{"formula": "C9H13N5O3", "sg": "P-1, #2", "xc": "r2SCAN+rVV10", "electron effective mass [electron masses]": 8.80}
{"formula": "CsLiSnAs2", "sg": "C2/m, #12", "xc": "HSE06", "computed least direct gap [eV]": 0.77, "computed band gap with spin-orbit coupling [eV]": 0.72, "computed least direct gap with spin-orbit coupling [eV]": 0.72}
{"formula": "LaPd12Bi3", "sg": "P4/mmm, #123", "xc": "r²SCAN", "nearest neighbours (Pd–Pd) [Å]": 2.85, "nearest neighbours (Pd–Bi) [Å]": 2.87, "nearest neighbours (La–Pd) [Å]": 2.94}
{"formula": "CuVS2", "sg": "R3m, #160", "xc": "HSE06", "computed least direct gap [eV]": 1.42}
{"formula": "HfTiRuRh", "sg": "P4mm", "xc": "r²SCAN", "electrons per atom (filled shells, Rh 4d)": 8.3, "band centre from the Fermi level (filled shells, Rh 4d) [eV]": -3.57}
{"formula": "Pt8Te", "sg": "I4/mmm, #139", "xc": "r²SCAN", "states at Fermi level with spin-orbit coupling [per eV per atom]": 0.98}
{"formula": "Fe3AuN", "sg": "Pm-3m, #221", "xc": "r²SCAN", "colour CIELAB (L*)": 75, "colour CIELAB (a*)": 2, "colour CIELAB (b*)": 2, "colour CIELAB (C*)": 3}
{"formula": "Sr2AgZn5", "sg": "Cmcm", "xc": "r²SCAN", "electrons per atom (filled shells, Ag 4d)": 9.9, "band centre from the Fermi level (filled shells, Ag 4d) [eV]": -5.05, "electrons per atom (filled shells, Zn 3d)": 10, "band centre from the Fermi level (filled shells, Zn 3d) [eV]": -7.37}
{"formula": "Mg4Pd2CuAu", "sg": "R-3m, #166", "xc": "r²SCAN", "remark": "metallic, and in good metals electrons carry most of the heat", "bulk over shear modulus": 2.80, "longitudinal sound speed [km/s]": 4.34, "transverse sound speed [km/s]": 2.13, "mean sound speed [km/s]": 2.40, "Debye temperature [K]": 283, "minimum lattice thermal conductivity [W/(m K)]": 0.75}
{"formula": "La2Pt3AgSn4", "sg": "P-4m2, #115", "xc": "r²SCAN", "absorption of a small sphere in water (400 to 700 nm) [μm²/μm³]": 20, "absorption of a small sphere in water (700 to 1350 nm) [μm²/μm³]": 7.9}
{"formula": "Tl2TeI6", "sg": "P21/c, #14", "xc": "r2SCAN+rVV10", "formation energy [eV per atom]": -0.42}
{"formula": "Rb2CdThO4", "sg": "P2/m, #10", "xc": "r²SCAN", "computed least direct gap [eV]": 3.08, "computed band gap with spin-orbit coupling [eV]": 2.61}